Computed values

Calculations on IrLi₂Cl₆ (#148) with rMS-RPBEl yield a net magnetic moment μ of 0.1 μB/atom.

With HSE, we obtain for Al₂Ga₂P₃As(112̄0) surface (#156) (9.7 Å film) a conduction band minimum below the vacuum level of 3.7 eV.

With r²SCAN+rVV10, we obtain for Ni₂TaHf₃(110) surface (#42) (6.6 Å film) (remark: doubtful: it includes the strain energy of another functional's geometry) an E_surf of 2.6 J/m².

With HSE, we obtain for a (100) film of Y2NBi (about 11 Å thick (on the ordered crystal's own axes), with La for the outermost Y) a vacuum work function of 2.9 eV.